DFT results

* neutral Lu atom interacting with a neutral Pb atom in vacuum, pair energy minus the sum of the isolated-atom energies, lowest state found: scalar-relativistic LDA (remark: not checked against measurements) interaction energy (0.45 Å apart) 7692.4 eV, interaction energy (0.5 Å apart) 5390.8 eV, interaction energy (0.6 Å apart) 2751.2 eV, interaction energy (0.7 Å apart) 1519.2 eV, interaction energy (0.8 Å apart) 877.5 eV, interaction energy (0.9 Å apart) 525.4 eV